We ran r²SCAN on TiHgGa₂ in P4/mmm and found that its ΔH_f is -0.2 eV atom⁻¹.